DFT results

CaIn6Sn (space group P4/mmm) by DFT-r2SCAN → tin 5p occupation number per atom 2.2, occupied Sn 5p band center relative to the Fermi level -3.40 eV
BaMg2InGe (space group I4mm) by DFT-r2SCAN → density of states at the Fermi energy 0.28 per eV per atom